crystal	space group	system	theory	remark	result
the reaction SiF4* → SiF3* + F* on Si-terminated NiSi2(111)	-	-	optB88-vdW//rev-vdW-DF2	not checked against measurements	ΔEr (each adsorbed species calculated separately) -0.59 eV
the gas-phase dissociative electron attachment e⁻ + OsO3F → OsO3⁻ + F	-	-	CCSD(T)//ωB97X-D3(BJ)	not checked against measurements; some of this molecule's thresholds have a large triples correction	thermochemical onset at 0 K 0.22 eV
amorphous In-Zn oxide (In:Zn = 1:1)	-	O atom (bonded to 2 In and 1 Zn; to 2 In and 2 Zn without the defect; 3.03 Å from the defect) at an O vacancy holding one H (charge +1; as H on metal; the missing O was bonded to 1 In and 3 Zn; nearest metals Zn at 1.9 Å, Zn at 2.0 Å, Zn at 2.2 Å, In at 2.4 Å and Zn at 3.0 Å)	DFT (r2SCAN)	such values missed their lab check; a learned potential made the glass	¹⁷O quadrupolar coupling constant C_Q 3.81 MHz; electric-field-gradient (EFG) asymmetry η 0.39
Pd9Hf5P7	#38	r2SCAN-optimized geometry with lattice parameters a < c < b	DFT (PBEsol)	-	ρλ along the a axis at constant λ 46.4 ×10⁻¹⁶ Ω m²; (ρ₀λ)_b, constant mean free path 107 ×10⁻¹⁶ Ω m²; c-axis ρ₀λ figure of merit in the constant-mean-free-path approximation 44.7 ×10⁻¹⁶ Ω m²; ρλ (constant λ, from direction-averaged σ) 56.2 ×10⁻¹⁶ Ω m²